Within r2SCAN on r2SCAN+rVV10 geometries, a Cl atom (in Cl2Si; bonded to Si) of reacted SiHCl3 (split into Cl2Si (on Ir), H (on Ir) and Cl (on Ir)) on adsorbate-free Ir(111) (coverage 0.98 per nm²) (remark: other products may be lower) is found to have a Bader charge of Cl (ground state) of -0.74 e, a Bader charge of Cl (with the core hole, counting its charge) of -0.05 e and an adsorbate's gain of Bader electrons with the core hole (which overstates the charge transfer) of 0.81. Within r2SCAN on r2SCAN+rVV10 geometries, a Cl atom (bonded to Si; accepting an H bond from N; Cl-Si 2.08 Å; one of 2 alike) of intact adsorbed SiHCl3 on a-Si3N4 surface at coverages of 4.3 nm⁻² for NH2 and 4.3 nm⁻² for NH (coverage 0.86 per nm²) (remark: one small patch, and a learned potential made the glass; the surface is metastable, as it has a lower form) is found to have a Bader charge of Cl (ground state) of -0.75 e, a Bader charge of Cl (with the core hole, counting its charge) of 0.01 e and an adsorbate's gain of Bader electrons with the core hole (which overstates the charge transfer) of 0.14. A Cl atom (in Cl3GaHHfO2; bonded to Hf; one of 3 alike) of the adsorbed product of the step Ga-O-H* + HfCl4 → Ga-O-HfCl3* + HCl (earlier: GaMe3 binds at O-H and loses Me as CH4, then H2O replaces the grafted group's Me with OH, releasing CH4 (twice)) on α-cristobalite SiO2(101) surface with 4.9 single silanol groups per nm² (coverage 0.61 per nm²) was studied in r2SCAN on r2SCAN+rVV10 geometries (remark: the product may have lower forms), where its Bader charge of Cl (ground state) equals -0.65 e, its Bader charge of Cl (with the core hole, counting its charge) equals 0.08 e, its adsorbate's gain of Bader electrons with the core hole (which overstates the charge transfer) equals 0.08 and its range of the initial-state Cl 2p3/2 shifts over the like atoms (highest less lowest) equals 0.32 eV. Within r2SCAN on r2SCAN+rVV10 geometries, a Cl atom (in ClH2Si; bonded to Si) of reacted SiH2Cl2 (split into ClH2Si (on O) and Cl (on Mo)) on Mo(110)-(2×1) with 0.5 ML of O in threefold hollow sites (coverage 0.89 per nm²) (remark: other products may be lower) is found to have a Bader charge of Cl (ground state) of -0.76 e, a Bader charge of Cl (with the core hole, counting its charge) of -0.03 e and an adsorbate's gain of Bader electrons with the core hole (which overstates the charge transfer) of 0.30. Within r2SCAN on r2SCAN+rVV10 geometries, a Cl atom (bonded to Si and Co of the surface) of reacted HfCl4 (split into Cl3Hf (on Co and Si) and Cl (on Co and Si)) on clean CoSi2(111) with the surface stacking sequence Si/Co/Si (coverage 0.91 per nm²) (remark: other products may be lower) is found to have a Bader charge of Cl (ground state) of -0.66 e, a Bader charge of Cl (with the core hole, counting its charge) of -0.08 e and an adsorbate's gain of Bader electrons with the core hole (which overstates the charge transfer) of 0.49.